Relaxed structures from a DFT study of Nb on Al's site in YAl3N4 (Cm)

They can include metastable forms and reference structures, such as a clean host or a free molecule. Learned potentials proposed many of the starting structures, and made any amorphous part.

A periodic cell (Al26N36NbY9, charge -1, atomic moments summing to 2 μB), relaxed in r2SCAN with forces of up to 0.26 eV/Å left:
72
Lattice="0 -9.8123 0 9.1326 0 5.0285 -8.6343 -4.9061 5.0669" pbc="T T T"
N 0.104 -8.197 1.319
N 0.104 -1.639 1.32
N 0.141 -4.917 1.378
Al 1.835 -8.226 2.048
Al 1.849 -4.915 2.089
Al 1.835 -1.604 2.05
Al -1.338 -8.178 2.464
Al -1.355 -4.917 2.455
Al -1.337 -1.655 2.465
Nb 4.814 -9.827 2.719
N -1.21 -9.822 3.425
N -1.215 -6.547 3.443
N 4.763 -4.918 3.363
N -1.216 -3.288 3.445
N 4.755 -7.894 3.553
N 4.754 -1.946 3.562
N 1.255 -8.181 3.918
N -4.673 -6.537 3.945
N -4.672 -3.288 3.946
N 1.252 -1.646 3.919
N 7.047 -0.009 3.888
N -4.616 -9.82 3.982
N 1.309 -4.914 3.961
Al 0.397 -9.82 4.44
Al 6.354 -4.915 4.416
Al -5.521 -11.453 4.466
Al -5.521 -8.188 4.465
Al 6.323 -8.091 4.538
Al 0.407 -6.548 4.46
Al -5.591 -4.913 4.482
Al 0.407 -3.281 4.46
Al 6.323 -1.74 4.541
Y 3.187 -11.422 5.021
Y -2.677 -9.82 5.04
Y 3.19 -8.218 5.017
Y -2.744 -6.548 5.019
Y 3.284 -4.913 4.992
Y -2.743 -3.283 5.022
Y 9.05 -0.011 4.995
Y -8.578 -11.444 5.076
Y -8.579 -8.204 5.077
N -2.397 -4.917 6.312
N -2.54 -11.468 6.374
N 3.347 -9.819 6.442
N -2.541 -8.173 6.375
N 3.351 -6.542 6.363
N -5.981 -4.916 6.396
N 3.352 -3.288 6.364
N -5.836 -11.452 6.496
N 0.11 -9.82 6.494
N -5.835 -8.192 6.496
N 6.037 -8.173 6.536
N 0.144 -6.569 6.502
N 6.02 -4.915 6.477
N 0.144 -3.26 6.504
N 6.038 -1.656 6.538
Al -0.84 -11.46 7.132
Al 5.054 -9.82 7.124
Al -0.84 -8.18 7.132
Al 5.036 -6.545 7.112
Al -0.749 -4.915 7.094
Al 5.038 -3.283 7.113
Al -4.052 -11.405 7.464
Al 1.866 -9.821 7.497
Al -4.053 -8.242 7.466
Al 1.892 -6.557 7.477
Al 1.892 -3.274 7.478
N 2.007 -11.457 8.472
N 2.006 -8.185 8.472
N 1.93 -4.915 8.455
N -1.35 -11.434 9.011
N -1.35 -8.206 9.011

A periodic cell (Al26N36NbY9, charge +1, atomic moments summing to 0.7 μB), relaxed in r2SCAN with forces of up to 0.26 eV/Å left:
72
Lattice="0 -9.8123 0 9.1326 0 5.0285 -8.6343 -4.9061 5.0669" pbc="T T T"
N 0.138 -8.174 1.332
N 0.145 -4.91 1.348
N 0.136 -1.646 1.332
Al 1.81 -8.13 2.104
Al 1.839 -4.909 2.092
Al 1.808 -1.687 2.103
Al -1.335 -4.91 2.446
Nb 4.547 -9.813 2.539
Al -1.334 -8.174 2.45
Al -1.335 -1.644 2.451
N -1.183 -9.815 3.41
N 4.734 -8.019 3.426
N -1.212 -6.546 3.443
N 4.723 -4.91 3.417
N -1.213 -3.274 3.443
N 4.735 -1.798 3.426
N 7.135 -9.814 3.941
N -4.618 -9.814 3.972
N 1.301 -8.167 3.965
N -4.633 -6.536 3.972
N 1.288 -4.908 3.962
N -4.635 -3.283 3.973
N 1.298 -1.649 3.964
Al -5.541 -4.91 4.429
Al 6.334 -4.909 4.449
Al -5.515 -11.444 4.473
Al 0.417 -9.815 4.462
Al -5.515 -8.187 4.474
Al 6.347 -8.13 4.492
Al 0.407 -6.541 4.477
Al 0.406 -3.277 4.477
Al 6.346 -1.687 4.492
Y -2.672 -9.816 5.012
Y 9.096 -9.816 5.03
Y -2.699 -6.542 5.039
Y 3.225 -4.911 5.032
Y -2.699 -3.272 5.039
Y -8.612 -11.44 5.056
Y -8.612 -8.191 5.055
Y 3.237 -8.187 5.056
Y 3.235 -1.634 5.053
N -2.555 -11.448 6.363
N 3.352 -9.818 6.406
N -2.555 -8.182 6.362
N 3.358 -6.54 6.391
N -2.498 -4.908 6.449
N 3.358 -3.28 6.391
N -5.827 -11.44 6.514
N 0.108 -9.815 6.501
N -5.827 -8.191 6.515
N 6.021 -8.174 6.493
N 0.116 -6.545 6.516
N -5.869 -4.91 6.538
N 6.027 -4.908 6.496
N 0.116 -3.272 6.515
N 6.023 -1.645 6.495
Al -0.853 -11.445 7.126
Al 5.058 -9.816 7.13
Al -0.853 -8.184 7.127
Al 5.062 -6.536 7.123
Al 5.062 -3.281 7.123
Al -0.774 -4.909 7.157
Al -4.054 -11.371 7.449
Al -4.052 -8.26 7.449
Al 1.87 -9.816 7.492
Al 1.879 -6.555 7.495
Al 1.879 -3.264 7.496
N 2.012 -11.449 8.476
N 2.012 -8.183 8.475
N 1.96 -4.91 8.482
N -1.403 -11.439 8.998
N -1.403 -8.19 8.998

A periodic cell (Al26N36NbY9, charge +2), relaxed in r2SCAN with forces of up to 0.23 eV/Å left:
72
Lattice="0 -9.8123 0 9.1326 0 5.0285 -8.6343 -4.9061 5.0669" pbc="T T T"
Y 0.057 -9.815 0.12
N 0.156 -8.141 1.376
N 0.145 -4.91 1.355
N 0.156 -1.678 1.375
Al 1.868 -8.152 2.09
Al 1.861 -4.908 2.073
Al 1.868 -1.663 2.088
Al -1.348 -4.909 2.444
Al -1.346 -8.174 2.457
Al -1.345 -1.643 2.457
N -1.206 -9.815 3.42
N 4.734 -8.187 3.413
N 4.722 -4.907 3.417
N 4.733 -1.624 3.411
N -1.245 -6.545 3.454
N -1.245 -3.274 3.453
N 1.3 -8.179 3.95
N 1.272 -4.908 3.947
N 1.3 -1.634 3.948
N -4.624 -9.813 3.961
N 7.236 -9.815 4.008
N -4.663 -6.531 3.958
N -4.663 -3.282 3.956
Al 0.407 -9.814 4.45
Al 0.407 -6.559 4.386
Al 0.408 -3.257 4.381
Al -5.518 -11.434 4.489
Al -5.516 -8.193 4.492
Al 6.304 -8.127 4.5
Al -5.545 -4.907 4.467
Al 6.318 -4.907 4.464
Al 6.302 -1.689 4.499
Y -2.744 -13.082 5.039
Y -2.698 -9.81 5.031
Y 3.223 -8.18 5.038
Y -2.742 -6.538 5.041
Y 3.21 -4.91 5.022
Y 3.224 -1.637 5.037
Y -8.627 -11.439 5.065
Y -8.628 -8.193 5.064
N -2.558 -11.462 6.372
N 3.358 -9.815 6.378
N -2.559 -8.159 6.373
N 3.375 -6.538 6.373
N 3.374 -3.279 6.372
N -5.804 -11.446 6.523
N 0.104 -9.813 6.508
N -5.804 -8.182 6.524
N 6.03 -8.173 6.49
N 0.132 -6.597 6.498
N -5.813 -4.908 6.506
N -2.473 -4.903 6.48
N 6.033 -4.908 6.495
N 0.137 -3.215 6.495
N 6.03 -1.642 6.491
Al -0.877 -11.39 7.145
Al 5.059 -9.814 7.123
Al -0.877 -8.235 7.145
Al 5.073 -6.534 7.118
Al 5.072 -3.282 7.116
Nb -0.72 -4.902 7.206
Al -4.04 -11.44 7.496
Al 1.885 -9.813 7.491
Al -4.041 -8.185 7.496
Al 1.966 -6.579 7.53
Al -4.094 -4.905 7.538
Al 1.965 -3.237 7.529
N 2.008 -11.436 8.487
N 2.009 -8.192 8.489
N 1.911 -4.908 8.457
N -1.428 -11.445 9.003
N -1.427 -8.181 9.003

A periodic cell (Al26N36NbY9, atomic moments summing to 1.5 μB), relaxed in r2SCAN with forces of up to 0.10 eV/Å left:
72
Lattice="0 -9.8123 0 9.1326 0 5.0285 -8.6343 -4.9061 5.0669" pbc="T T T"
N 0.146 -8.17 1.333
N 0.148 -4.909 1.338
N 0.145 -1.645 1.333
Al 1.86 -8.183 2.059
Al 1.858 -4.907 2.071
Al 1.86 -1.629 2.059
Al -1.341 -8.176 2.444
Al -1.337 -4.908 2.442
Al -1.341 -1.64 2.443
N -1.213 -9.815 3.423
N 4.679 -8.159 3.445
N -1.223 -6.543 3.434
N 4.709 -4.908 3.423
N -1.223 -3.274 3.433
N 4.677 -1.658 3.446
N 1.288 -8.191 3.907
N 1.289 -4.906 3.939
N 1.287 -1.62 3.906
N -4.622 -9.813 3.972
N -4.632 -6.53 3.984
N -4.631 -3.283 3.984
N 7.071 -9.813 4.104
Al 0.401 -9.812 4.432
Al 0.41 -6.567 4.406
Al 0.411 -3.245 4.405
Al -5.503 -11.445 4.498
Al -5.503 -8.181 4.498
Al 6.274 -8.156 4.51
Al -5.541 -4.907 4.476
Al 6.318 -4.907 4.454
Al 6.273 -1.658 4.511
Y 3.178 -11.456 5.048
Y -2.695 -9.813 5.041
Y 9.1 -9.813 5.023
Y 3.179 -8.175 5.047
Y 3.219 -4.908 5.043
Y -2.693 -6.516 5.078
Y -2.692 -3.299 5.078
N 0.216 -12.934 6.421
N -2.564 -11.454 6.396
N 3.365 -9.815 6.385
N -2.564 -8.173 6.396
N 0.215 -6.691 6.425
N 3.392 -6.542 6.388
N 3.393 -3.276 6.389
N -5.811 -11.446 6.516
N 0.115 -9.812 6.508
N -5.813 -8.18 6.516
N 6.018 -8.16 6.531
N -5.808 -4.907 6.508
N -2.539 -4.908 6.487
N 6.037 -4.908 6.499
N 6.018 -1.653 6.531
Al -0.853 -11.41 7.125
Al 5.066 -9.813 7.131
Al -0.853 -8.214 7.126
Al 5.08 -6.537 7.144
Al 5.081 -3.277 7.144
Nb -0.608 -4.904 7.238
Al -4.053 -11.447 7.509
Al 1.894 -9.815 7.504
Al -4.054 -8.181 7.509
Al 1.926 -6.59 7.499
Al 1.926 -3.228 7.499
Al -4.054 -4.909 7.557
N 1.967 -4.909 8.421
N 2.028 -11.436 8.496
N 2.027 -8.195 8.496
N -1.437 -11.451 9.001
N -1.438 -8.173 9.001
Y 0.502 -11.449 10.077
Y 0.501 -8.178 10.078

A periodic cell (Al26N36NbY9, charge -2), relaxed in r2SCAN with forces of up to 0.26 eV/Å left:
72
Lattice="0 -9.8123 0 9.1326 0 5.0285 -8.6343 -4.9061 5.0669" pbc="T T T"
N 0.143 -8.181 1.281
N 0.167 -4.916 1.289
N 0.136 -1.62 1.276
Al 1.841 -8.187 2.027
Al 1.867 -4.906 2.04
Al 1.84 -1.603 2.024
Al -1.331 -8.173 2.408
Al -1.33 -4.906 2.385
Al -1.341 -1.63 2.399
Al 4.513 -9.806 2.559
N -1.212 -3.271 3.338
N -1.222 -9.81 3.407
N -1.213 -6.536 3.361
N 4.686 -4.893 3.421
N 4.611 -8.115 3.496
N 4.6 -1.683 3.503
N 1.264 -8.183 3.868
N 1.33 -4.897 3.903
N 1.273 -1.602 3.857
N -4.597 -9.805 3.973
N -4.536 -6.53 4.028
N -4.525 -3.275 4.038
N 6.965 -9.81 4.118
Al 0.404 -3.252 4.347
Al 0.393 -9.806 4.397
Al 0.404 -6.532 4.368
Al 6.3 -4.895 4.449
Al -5.453 -11.457 4.508
Al -5.457 -8.16 4.508
Al 6.242 -8.156 4.506
Al -5.464 -4.899 4.511
Al 6.234 -1.644 4.512
Y -2.682 -9.8 5.046
Y 3.105 -11.478 5.1
Y 3.114 -8.15 5.08
Y -2.567 -6.456 5.137
Y 3.233 -4.901 5.084
Y -2.53 -3.325 5.145
N 0.239 -12.858 6.313
N -2.569 -11.435 6.413
N 3.376 -9.807 6.383
N -2.567 -8.156 6.41
N 0.259 -6.717 6.374
N 3.407 -6.538 6.424
N 3.386 -3.281 6.448
N -5.803 -11.445 6.505
N 0.127 -9.795 6.523
N -5.811 -8.169 6.499
N 6.017 -8.154 6.54
N -5.813 -4.898 6.531
N 6.027 -4.903 6.483
N 6.006 -1.65 6.538
N -2.658 -4.896 6.59
Al -0.84 -11.41 7.123
Al 5.08 -9.806 7.124
Al -0.843 -8.186 7.132
Al 5.1 -6.537 7.174
Nb -0.571 -4.883 7.172
Al 5.089 -3.27 7.185
Al 1.854 -13.058 7.542
Al -4.068 -11.442 7.516
Al 1.928 -9.807 7.527
Al -4.073 -8.162 7.515
Al 1.909 -6.568 7.533
N 2.081 -11.419 8.505
N 2.075 -8.191 8.505
N 2.103 -4.921 8.451
N -1.472 -11.43 8.999
N -1.46 -8.168 9.005
Y 0.493 -11.469 10.018
Y 0.503 -8.165 10.042
Y 0.416 -4.897 9.957

A periodic cell (Al26N36NbY9, charge -2, atomic moments summing to 1.4 μB), relaxed in r2SCAN with forces of up to 0.31 eV/Å left:
72
Lattice="0 -9.8123 0 9.1326 0 5.0285 -8.6343 -4.9061 5.0669" pbc="T T T"
N 0.134 -8.207 1.271
N 0.183 -4.909 1.309
N 0.132 -1.61 1.272
Al 1.822 -8.191 2.049
Al 1.822 -1.619 2.049
Al 1.891 -4.907 2.052
Al -1.339 -8.19 2.41
Al -1.315 -4.91 2.416
Al -1.34 -1.625 2.409
Al 4.468 -9.815 2.567
N -1.21 -6.566 3.336
N -1.213 -3.251 3.336
N -1.231 -9.814 3.412
N 4.725 -4.909 3.394
N 4.602 -8.127 3.511
N 4.597 -1.69 3.514
N 1.236 -8.174 3.878
N 1.373 -4.903 3.897
N 1.235 -1.632 3.874
N -4.605 -9.813 3.976
N -4.563 -6.524 4.015
N -4.564 -3.291 4.014
N 6.994 -9.816 4.143
Al 0.385 -9.81 4.402
Al 0.362 -6.469 4.444
Al 6.322 -4.907 4.445
Al 0.362 -3.339 4.441
Al -5.459 -11.464 4.511
Al -5.459 -8.162 4.512
Al 6.236 -8.173 4.52
Al -5.486 -4.907 4.513
Al 6.233 -1.643 4.523
Y 3.265 -4.909 5.048
Y 3.075 -11.483 5.087
Y -2.685 -9.814 5.053
Y 3.082 -8.152 5.083
Y -2.575 -6.451 5.103
Y -2.574 -3.365 5.102
N 0.294 -12.836 6.417
N -2.549 -11.475 6.398
N 3.358 -9.817 6.385
N -2.552 -8.154 6.398
N 0.286 -6.779 6.428
N 3.418 -6.53 6.415
N 3.421 -3.292 6.418
N -5.802 -11.459 6.503
N 0.121 -9.81 6.532
N -5.805 -8.167 6.502
N 6.005 -8.165 6.542
N -5.843 -4.906 6.541
N 6.045 -4.91 6.478
N 6.007 -1.649 6.542
N -2.719 -4.91 6.6
Nb -0.69 -4.896 7.041
Al -0.833 -11.419 7.13
Al 5.066 -9.813 7.123
Al -0.836 -8.203 7.132
Al 5.107 -6.539 7.169
Al 5.11 -3.278 7.169
Al -4.05 -11.468 7.506
Al 1.911 -9.814 7.531
Al -4.053 -8.161 7.507
Al 1.934 -6.576 7.513
Al 1.933 -3.243 7.514
N 2.068 -11.439 8.516
N 2.067 -8.19 8.514
N 2.047 -4.912 8.453
N -1.446 -11.457 9.011
N -1.446 -8.168 9.012
Y 0.409 -4.908 9.971
Y 0.507 -11.457 10.063
Y 0.507 -8.171 10.065

A periodic cell (Al26N36NbY9, charge -4), relaxed in r2SCAN with forces of up to 0.47 eV/Å left:
72
Lattice="0 -9.8123 0 9.1326 0 5.0285 -8.6343 -4.9061 5.0669" pbc="T T T"
N 0.103 -8.207 1.209
N 0.14 -5.011 1.158
N 0.152 -1.571 1.226
Al 1.794 -8.21 2.009
Al 1.819 -4.976 1.965
Al 1.814 -1.603 2.047
Al -1.35 -8.214 2.376
Al -1.285 -4.987 2.361
Al -1.296 -1.612 2.381
Al 4.467 -6.445 2.504
Al 4.51 -3.208 2.498
Al 4.529 -9.749 2.562
N -1.258 -3.301 3.218
N -1.226 -9.831 3.417
N -1.211 -6.614 3.357
N 4.58 -8.069 3.506
N 4.554 -4.801 3.524
N 4.546 -1.606 3.542
N 1.265 -5.044 3.73
N 1.242 -8.251 3.856
N 1.185 -1.67 3.856
N -4.609 -9.781 3.971
N 6.974 -6.407 4.045
N 7.144 -3.207 3.985
N 6.971 -9.759 4.092
N -4.483 -6.562 4.061
N -4.539 -3.282 4.069
Al 0.363 -9.866 4.431
Al 0.388 -6.598 4.373
Al 0.343 -3.427 4.368
Al -5.478 -8.145 4.506
Al 6.215 -8.117 4.499
Al 6.208 -1.573 4.524
Al -5.414 -11.447 4.551
Al -5.382 -4.933 4.616
Al 6.184 -4.815 4.555
Y -2.7 -9.633 5.048
Y -2.516 -12.975 5.123
Y 3.09 -8.175 5.078
Y -2.494 -6.352 5.171
Y 3.018 -4.856 5.16
Y 3.009 -1.776 5.155
N 1.169 -3.64 6.091
N -2.782 -11.229 6.402
N 3.344 -9.854 6.362
N 0.231 -6.728 6.397
N 3.404 -6.545 6.423
N -5.842 -11.474 6.503
N -5.855 -8.175 6.488
N -2.606 -8.046 6.484
N -2.695 -4.743 6.515
N 3.709 -3.296 6.47
N 6.079 -11.404 6.555
N 0.07 -9.832 6.568
N 5.98 -8.169 6.553
N -5.817 -4.906 6.576
N 6.089 -4.942 6.554
Nb -0.464 -4.365 6.881
Al 5.058 -9.822 7.118
Al -1.104 -11.493 7.239
Al -0.864 -8.156 7.158
Al 5.103 -6.531 7.187
Al 5.311 -3.278 7.241
Al 1.897 -9.84 7.528
Al 1.901 -6.562 7.504
Al 2.253 -3.344 7.625
N 2.177 -11.45 8.496
N 2.041 -8.193 8.495
N 2.204 -5.004 8.573
Y 0.43 -11.543 9.84
Y 0.397 -4.897 9.858
Y 0.483 -8.176 10.065

A periodic cell (Al26N36NbY9, charge -3, atomic moments summing to 0.7 μB), relaxed in r2SCAN with forces of up to 0.32 eV/Å left:
72
Lattice="0 -9.8123 0 9.1326 0 5.0285 -8.6343 -4.9061 5.0669" pbc="T T T"
N 0.109 -8.202 1.24
N 0.142 -4.995 1.18
N 0.152 -1.592 1.242
Al 1.804 -8.204 2.027
Al 1.83 -4.965 1.97
Al 1.824 -1.611 2.048
Al -1.355 -8.212 2.39
Al -1.285 -4.983 2.381
Al -1.3 -1.615 2.395
Al 4.525 -9.751 2.549
Al 4.459 -6.446 2.498
Al 4.521 -3.209 2.499
N -1.246 -3.299 3.258
N -1.223 -9.831 3.421
N -1.209 -6.612 3.373
N 4.596 -8.073 3.493
N 4.562 -4.81 3.527
N 4.563 -1.596 3.535
N 1.265 -5.035 3.736
N 1.253 -8.244 3.877
N 1.194 -1.665 3.857
N -4.632 -9.794 3.961
N 7.012 -6.42 4.025
N 7.14 -3.208 3.976
N 7.033 -9.745 4.061
N -4.5 -6.567 4.05
N -4.544 -3.287 4.057
Al 0.381 -3.413 4.336
Al 0.366 -9.859 4.433
Al 0.392 -6.595 4.382
Al -5.43 -11.454 4.546
Al -5.488 -8.154 4.502
Al 6.225 -8.124 4.491
Al 6.195 -4.823 4.549
Al 6.228 -1.56 4.506
Al -5.393 -4.939 4.607
Y -2.722 -9.623 5.027
Y -2.543 -12.976 5.125
Y 3.115 -8.185 5.075
Y 3.025 -1.774 5.14
Y -2.525 -6.362 5.16
Y 3.017 -4.866 5.151
N 1.114 -3.605 6.109
N -2.798 -11.219 6.385
N 3.337 -9.866 6.364
N 0.211 -6.687 6.418
N 3.404 -6.549 6.417
N -5.85 -11.472 6.501
N -5.847 -8.176 6.492
N 5.982 -8.176 6.54
N -2.607 -8.049 6.474
N -2.682 -4.753 6.517
N 3.702 -3.307 6.456
N 6.084 -1.595 6.544
N 0.058 -9.829 6.566
N -5.822 -4.906 6.568
N 6.099 -4.944 6.551
Nb -0.484 -4.394 6.908
Al 5.053 -9.831 7.115
Al -1.129 -11.417 7.215
Al -0.874 -8.147 7.158
Al 5.104 -6.537 7.18
Al 5.307 -3.282 7.224
Al 1.888 -9.852 7.522
Al 1.911 -6.577 7.505
Al 2.273 -3.353 7.614
N 2.14 -11.479 8.495
N 2.032 -8.204 8.492
N 2.185 -5.002 8.565
Y 0.439 -11.526 9.898
Y 0.435 -4.897 9.92
Y 0.473 -8.18 10.059

A periodic cell (Al26N36NbY9, charge -1, atomic moments summing to 0.9 μB), relaxed in r2SCAN with forces of up to 0.16 eV/Å left:
72
Lattice="0 -9.8123 0 9.1326 0 5.0285 -8.6343 -4.9061 5.0669" pbc="T T T"
N 0.135 -8.201 1.285
N 0.167 -4.91 1.318
N 0.131 -1.615 1.286
Al 1.832 -8.195 2.044
Al 1.831 -1.62 2.045
Al 1.872 -4.907 2.061
Al -1.342 -8.187 2.416
Al -1.332 -4.911 2.412
Al -1.343 -1.63 2.417
Al 4.497 -9.815 2.552
N -1.229 -9.815 3.417
N -1.218 -6.556 3.364
N 4.714 -4.909 3.401
N -1.219 -3.265 3.365
N 4.619 -8.131 3.49
N 4.616 -1.687 3.49
N 1.254 -8.186 3.886
N 1.325 -4.906 3.922
N 1.253 -1.626 3.886
N -4.61 -9.813 3.974
N -4.578 -6.529 4.008
N -4.579 -3.286 4.008
N 7.003 -9.814 4.079
Al 0.383 -9.813 4.415
Al 0.385 -6.531 4.399
Al 6.319 -4.908 4.443
Al 0.385 -3.283 4.397
Al -5.471 -11.457 4.51
Al -5.472 -8.171 4.509
Al 6.243 -8.167 4.505
Al -5.499 -4.908 4.512
Al 6.24 -1.647 4.506
Y 3.249 -4.908 5.045
Y 3.116 -11.472 5.077
Y -2.69 -9.815 5.051
Y 3.119 -8.161 5.075
Y -2.611 -6.466 5.101
Y -2.611 -3.348 5.101
N 0.257 -12.903 6.424
N -2.558 -11.472 6.397
N 3.362 -9.816 6.387
N -2.559 -8.156 6.397
N 0.253 -6.719 6.427
N 3.406 -6.532 6.408
N 3.408 -3.287 6.409
N -5.814 -11.453 6.509
N 0.119 -9.812 6.523
N -5.816 -8.174 6.507
N 6.012 -8.166 6.532
N -5.833 -4.908 6.535
N 6.039 -4.909 6.48
N 6.014 -1.649 6.531
N -2.677 -4.909 6.577
Al -0.845 -11.417 7.13
Al 5.069 -9.814 7.124
Al -0.845 -8.207 7.132
Nb -0.649 -4.899 7.088
Al 5.098 -6.541 7.16
Al 5.099 -3.275 7.16
Al -4.06 -11.46 7.505
Al 1.911 -9.815 7.526
Al -4.062 -8.17 7.504
Al 1.939 -6.578 7.522
Al 1.942 -3.241 7.523
N 2.057 -11.439 8.51
N 2.055 -8.191 8.509
N 2.032 -4.91 8.453
N -1.444 -11.456 9.001
N -1.445 -8.169 9.002
Y 0.409 -4.907 9.99
Y 0.505 -11.457 10.065
Y 0.504 -8.174 10.067

A periodic cell (Al26N36NbY9, charge -1, atomic moments summing to 2 μB), relaxed in r2SCAN with forces of up to 0.29 eV/Å left:
72
Lattice="0 -9.8123 0 9.1326 0 5.0285 -8.6343 -4.9061 5.0669" pbc="T T T"
N 0.136 -8.183 1.303
N 0.168 -4.908 1.32
N 0.136 -1.632 1.302
Al 1.837 -8.184 2.052
Al 1.874 -4.907 2.063
Al 1.837 -1.629 2.051
Al -1.341 -8.182 2.429
Al -1.317 -4.909 2.432
Al -1.341 -1.634 2.428
Al 4.495 -9.815 2.527
N -1.223 -9.814 3.418
N -1.209 -6.556 3.387
N 4.717 -4.909 3.407
N -1.211 -3.26 3.387
N 4.638 -8.148 3.48
N 4.636 -1.669 3.482
N 1.269 -8.189 3.886
N 1.327 -4.905 3.917
N 1.267 -1.621 3.884
N -4.617 -9.813 3.974
N -4.597 -6.526 3.999
N -4.596 -3.289 3.999
N 7.051 -9.813 4.138
Al 0.394 -9.812 4.417
Al 0.396 -6.532 4.43
Al 6.32 -4.908 4.448
Al 0.396 -3.28 4.428
Al -5.484 -11.456 4.503
Al -5.484 -8.172 4.503
Al 6.258 -8.166 4.515
Al -5.521 -4.907 4.484
Al 6.257 -1.649 4.517
Y -2.693 -9.815 5.046
Y 3.239 -4.908 5.042
Y 3.127 -11.472 5.071
Y 3.131 -8.161 5.069
Y -2.637 -6.494 5.084
Y -2.634 -3.327 5.085
N 0.261 -12.863 6.399
N -2.558 -11.468 6.395
N 3.36 -9.816 6.387
N -2.559 -8.164 6.395
N 0.257 -6.759 6.405
N 3.405 -6.532 6.403
N 3.408 -3.288 6.404
N -5.808 -11.454 6.51
N 0.117 -9.812 6.515
N -5.808 -8.173 6.509
N 6.011 -8.162 6.537
N -5.839 -4.907 6.516
N -2.668 -4.912 6.545
N 6.046 -4.909 6.491
N 6.013 -1.651 6.537
Al -0.838 -11.418 7.12
Al 5.064 -9.814 7.128
Al -0.84 -8.208 7.121
Nb -0.708 -4.903 7.132
Al 5.094 -6.537 7.154
Al 5.096 -3.279 7.154
Al -4.052 -11.46 7.508
Al 1.897 -9.815 7.515
Al -4.053 -8.169 7.509
Al 1.916 -6.584 7.49
Al 1.916 -3.234 7.489
N 1.989 -4.91 8.426
N 2.044 -11.442 8.503
N 2.043 -8.189 8.502
N -1.444 -11.455 9.002
N -1.445 -8.171 9.002
Y 0.449 -4.908 10.044
Y 0.5 -11.449 10.067
Y 0.5 -8.178 10.067

A periodic cell (Al26N36NbY9, charge +1, atomic moments summing to 0.7 μB), relaxed in r2SCAN with forces of up to 0.26 eV/Å left:
72
Lattice="0 -9.8123 0 9.1326 0 5.0285 -8.6343 -4.9061 5.0669" pbc="T T T"
Y -0.01 -9.819 0.03
N 0.149 -8.168 1.343
N 0.144 -4.91 1.347
N 0.148 -1.654 1.344
Al 1.86 -8.175 2.069
Al 1.856 -4.908 2.072
Al 1.861 -1.643 2.069
Al -1.344 -8.179 2.444
Al -1.346 -4.909 2.44
Al -1.344 -1.638 2.444
N -1.211 -9.815 3.419
N 4.692 -8.168 3.428
N -1.235 -6.547 3.438
N 4.711 -4.91 3.419
N -1.235 -3.271 3.439
N 4.691 -1.65 3.43
N 1.291 -8.188 3.927
N 1.278 -4.908 3.949
N 1.29 -1.627 3.927
N -4.625 -9.812 3.967
N 7.137 -9.814 4.029
N -4.647 -6.534 3.969
N -4.647 -3.281 3.969
Al 0.399 -9.814 4.441
Al 0.408 -6.566 4.387
Al 0.408 -3.251 4.387
Al -5.509 -11.438 4.496
Al -5.511 -8.189 4.498
Al 6.283 -8.153 4.489
Al -5.535 -4.908 4.479
Al 6.314 -4.909 4.46
Al 6.284 -1.665 4.489
Y 3.196 -11.451 5.042
Y -2.701 -9.815 5.033
Y 3.198 -8.178 5.041
Y 3.216 -4.91 5.033
Y -2.718 -6.525 5.062
Y -2.719 -3.295 5.064
N -2.569 -11.461 6.382
N 3.357 -9.814 6.381
N -2.572 -8.17 6.382
N 3.386 -6.542 6.376
N 3.386 -3.276 6.376
N 0.171 -12.965 6.478
N -5.816 -11.446 6.518
N 0.104 -9.813 6.51
N -5.815 -8.183 6.519
N 6.023 -8.173 6.507
N 0.165 -6.663 6.475
N -5.808 -4.909 6.508
N -2.515 -4.911 6.494
N 6.034 -4.908 6.497
N 6.024 -1.643 6.506
Al -0.879 -11.394 7.141
Al 5.059 -9.813 7.125
Al -0.881 -8.234 7.141
Al 5.08 -6.539 7.127
Al 5.078 -3.276 7.128
Nb -0.623 -4.91 7.158
Al -4.054 -11.445 7.5
Al 1.887 -9.814 7.498
Al -4.054 -8.185 7.502
Al 1.968 -6.585 7.524
Al 1.964 -3.229 7.521
Al -4.069 -4.91 7.557
N 1.947 -4.907 8.44
N 2.019 -11.434 8.494
N 2.018 -8.193 8.494
N -1.434 -11.449 9.004
N -1.435 -8.18 9.003
Y 0.502 -11.447 10.089
Y 0.5 -8.185 10.088
